With DFT (LDA), we obtain for Ca2HfZrS6 (Pmc2_1) (remark: doubtful: it includes the strain energy of another functional's geometry) a CaZrS3–CaHfS3 mixing energy (Pnma endmembers as reference) of 0.256 meV/atom.